Computed values

* bare C54-TiSi2(001) versus amorphous SiO2 with 4.1 OH per nm², initial uptake of bis(cyclopentadienyl)dimethylhafnium with no inhibitor, precursor at 10 Pa: transition-state theory on optB88-vdW//r2SCAN+rVV10 (no better than guessing on published processes) (remark: r2SCAN+rVV10 missed its lab check on sticking probabilities; first steps on ideal surfaces, not a film's selectivity; one patch of a glass that a learned potential made; the slab has a lower form; this approach missed its lab check on selectivity) log10 of the uptake rate on TiSi2(001) over that on SiO2 (150 °C) 0.0, log10 of the uptake rate on TiSi2(001) over that on SiO2 (250 °C) 0.0, log10 of the uptake rate on TiSi2(001) over that on SiO2 (350 °C) 0.0